HSE06 gives Tl₂Cu₂ZrSe₄ (C2/m, #12) a computed electronic band gap of 0.77 eV. r2SCAN predicts that Sc₇Sb (Fm3̄m, #225) has a rigidity modulus of 30.4 GPa, a Young modulus of 78.1 GPa, a Poisson's ratio (μ) of 0.29, a mass density of 3.78 g/cm^3, a bulk modulus of 60.6 GPa and an AU of 1.9. r2SCAN predicts that Gd2Si4CN6 (P21/c) has an EFG tensor eigenvalue Vzz for C of 0.35 ×10²¹ V/m² and a C-site field-gradient asymmetry parameter of 0.40. r2SCAN+U+rVV10 gives CdFe₂Br₈ (C2/m, #12) an electron band mass of 22.00 m_e.